compound	symmetry	case	method	remark	result
corundum (Al2O3)	-	complex formed by C on the Al site and Ge on the Al site, charge 0, atom: Al with 6 O at 1.86 to 2.19 Å and 1 C at 2.10 Å, 2.1 Å from the defect	r2SCAN ΔSCF	such values missed their lab check, which had only other elements	core-level Al 2p binding-energy shift (relative to the perfect crystal) -0.16 eV; initial-state part of the Al 2p shift (relative to the perfect crystal) -0.01 eV; final-state (screening) part of the Al 2p shift (relative to the perfect crystal) -0.15 eV
Ru(acac)2(CO)2* -> Ru(CH3C(O)CHC(CH2)O)(acac)(CO)2* + H* on Ru(10-15), Al precoverage 5.9 per nm²	-	1.69 nm² cell, acac: acetylacetonate	optB88-vdW//rev-vdW-DF2	the same calculation in rev-vdW-DF2 missed its lab check on clean surfaces' barriers	activation barrier from the adsorbed reactant 0.62 eV; energy of the transition state relative to the gas-phase reactant -3.97 eV
monoclinic HfO2	P21/c	S on O's site next to Ti on Hf's site, charge -2, spin 1, on the O site with 3 Hf at a mean 2.08 Å, about C1 symmetry, nucleus: Hf with 6 O at 2.02 to 2.29 Å and 1 S at 2.51 Å, 3.46 Å from the atom with the most spin	DD-PBE0 on HSE06 geometries	hardly checked against measurements for such a metal; the isotropic part lacks core polarization	isotropic ¹⁷⁷Hf hyperfine coupling a 9.66 MHz; axial ¹⁷⁷Hf hyperfine coupling b (A∥ = a + 2b) 0.26 MHz
isolated TiO2(101) slab of 6 cation layers cleaved from bulk anatase (I41/amd)	-	2×1 cell, bare, doped with 1 Al for Ti and 1 interstitial H per 39 Å² cell, dopants in the outermost cation layer	PBEsol on r2SCAN+rVV10 geometries	not checked against measurements	solution energy (taking up corundum and H2O and giving off rutile TiO2) -0.166 eV per Al; change on doping in the vacuum-level step (face near the dopants minus far face) -0.56 eV
a-In–Ga–Zn–O with cation ratio In:Ga:Zn = 1:4:1	-	In atom (bonded to 5 O; 3.89 Å from the defect) at an O vacancy holding one H (charge +1; as H on metal; the missing O was bonded to 1 In and 2 Ga; nearest metals Ga at 2.0 Å, In at 2.1 Å, Ga at 2.2 Å, Ga at 3.1 Å and In at 3.6 Å)	LAK on r2SCAN geometries	such values missed their lab check, which had only other elements; a learned potential made the glass	quadrupole coupling C_Q of ¹¹⁵In -189 MHz
vacuum-separated ZrO2 (100) slab containing 6 cation planes and constructed from the non-centrosymmetric orthorhombic structure (space group Pca2_1)	-	polar axis c, with 2 HF taken up on each face per 26 Å² cell	r2SCAN+rVV10	not checked against measurements; the bare film is only metastable	energy change from the bare film (per HF taken up, negative if favorable) -2.078 eV
amorphous oxide of Ga and Zn in the atomic ratio 2:1	-	O atom (bonded to 2 Ga and 2 Zn; 3.64 Å from the defect) at interstitial H (charge -1; as a hydroxyl; nearest metals Zn at 2.4 Å, Ga at 2.4 Å, Ga at 2.4 Å, Zn at 2.5 Å and Ga at 2.6 Å)	LAK on r2SCAN geometries	such values missed their lab check; a learned potential made the glass; metals trap two of the electrons; includes a lasting rearrangement of the glass	quadrupole coupling C_Q of ¹⁷O 3.28 MHz
sinoite (Si2N2O)	-	complex formed by F on the O site and P on the Si site, charge -1, spin 1/2, about C1 symmetry, nucleus: P with 3 N at 1.74 to 2.13 Å and 1 Si at 2.49 Å, part of the defect and with the most spin	r2SCAN on HSE06 geometries	this charge is never the stable one; the isotropic part lacks core polarization	isotropic ³¹P hyperfine coupling a 308 MHz; axial ³¹P hyperfine coupling b (A∥ = a + 2b) 180 MHz
InP	-	Rh on the In site, net spin 0 μB at charge +2 and 1 μB at charge +1	r2SCAN meta-GGA	from an extrapolated curve; such barriers missed their lab check, and real ones can be far lower	classical capture barrier from the configuration-coordinate curves (electron capture at charge +2) 1.03 eV
MnCl2 (bulk)	R-3m	etch reaction MnCl2(s) + HCOOH(g) → MnCl(HCOO)(g) + HCl(g)	HSE06-D3(BJ)//r2SCAN+rVV10	only r2SCAN+rVV10 has a lab check's verdict	overall reaction energy per atom removed 2.65 eV
hydrogen-passivated Si0.5Ge0.5(100)-2×1 surface with a single H bonded to every dimer atom	-	etch step (*GeH)(*Si)2Si(OH) + H2O(g) → (*Si)2Si(OH)2 + *GeH2 (H2O breaking the Si-Ge dimer bond), at the Si that starts bonded to O at 1.66, Si at 2.35, Si at 2.36 and Ge at 2.47 Å, whose 2.47 Å bond breaks, 1.22 nm² cell	rev-vdW-DF2//r2SCAN+rVV10	not checked against measurements; one random arrangement of the alloy	adsorption energy before reaction (negative if bound) -0.47 eV
GaN, layered hexagonal, buckling suppressed by constraint, cation-site dopants Mg (16.7%) and Ta (8.33%)	-	stress-free, one quasi-random Ga36Mg8Ta4N48 cell	DFT (PBEsol)	not checked against measurements	lattice constant a 3.392 Å; lattice constant c 4.552 Å